Calculated properties

Calculations on a Te atom occupying a Br lattice site (TeBr) in matlockite-type BaFBr in P4/nmm (x_Te = 25%) with GGA-PBEsol yield a lattice parameter a of 4.485 Å, a c-axis length of 7.544 Å, an average distance from the dopant site to its 9 nearest neighbors of 3.526 Å and a relative change in mean atomic volume of 3.562 %. With HSE06@PBE, we obtain for magnesium zirconium oxide (MgZr2O5) in Cmcm a calculated electronic band gap of 6.44 eV. With PBE+D3(BJ), we obtain for a Mo atom occupying a W lattice site (MoW) (next to 6 Se) in tungsten sulfoselenide (WSeS) in P-6m2 (1/12 substitution) a lattice parameter a of 3.213 Å, a c-axis length of 24.91 Å, an average distance from the dopant site to its 6 nearest neighbors of 2.517 Å and a relative change in mean atomic volume of -0.066 %. With LDA, we obtain for the (1 1 0) face of monoclinic Bi2Pd (film 8.2 angstroms in thickness) (remark: doubtful: it includes the strain energy of another functional's geometry) a surface formation energy of 0.90 J m-2. With GGA-PBEsol, we obtain for the (100) surface of PdNiGe2 in Pmn21 (5.3 Å film) an electronic DOS in a window of about ±0.4 eV centered on the Fermi energy of 0.478 states/eV per atom. With GGA-PBE, we obtain for the (010) surface of TaW in Cmmm (13.8 Å film) an electronic DOS in a window of about ±0.2 eV centered on the Fermi energy of 0.863 states/eV per atom. Calculations on the (110) surface of C in Fd-3m (3.8 Å film, hydrogen-capped) with r²SCAN yield an electron affinity (EA) of 0.70 eV. Calculations on defect stannite zinc indium selenide with PET-OMat-S (machine-learned potential) yield a heat of formation of -0.60 eV/atom. Calculations on intermetallic RhNi5Al6 in P4/mmm with GGA-PBEsol yield a lattice parameter a of 2.885 Å and a c-axis length of 17.28 Å. Calculations on the (1 1 1) face of Cu3Au-type HfRh3 (film 4.5 angstroms in thickness) with optB86b-vdW yield a work function Φ of 4.77 eV. Calculations on BiBr3 in C2/m with HSE06@PBE yield a calculated electronic band gap of 3.45 eV. Calculations on a neutral vacancy on the Zn sublattice (VZn) in barium zinc tungstate (Ba2ZnWO6) in Fm-3m (supercell of 40 atoms) with r²SCAN yield a net spin magnetic moment per cell of 2.001 μB and a largest local spin magnetic moment μ_spin of 0.168 μB. Calculations on the (001) surface of rock-salt NbC in Fm-3m (17.8 Å film) with GGA-PBE yield an electronic DOS in a window of about ±0.2 eV centered on the Fermi energy of 0.379 states/eV per atom. Calculations on an ultrathin sheet of HfSnS2Se2 in P2/m (layer count 2) with PET-OMAD-S+D3(BJ) (machine-learned potential) yield an energy of cleavage of 0.60 J m-2. With PBE+D3, we obtain for a neutral vacancy on the Si sublattice (VSi) in willemite-II silicon nitride (supercell of 28 atoms) a net spin magnetic moment per cell of 4 μB and a largest local spin magnetic moment μ_spin of 0.711 μB. Calculations on the (11-20) face of NaCoOTe in R3m (film 6.5 angstroms in thickness) with GGA-PBEsol (remark: doubtful: the cells may differ in a second way, such as a distortion that only some of them made, so their differences needn't come from the stated change) yield a surface formation energy of 0.07 J m-2.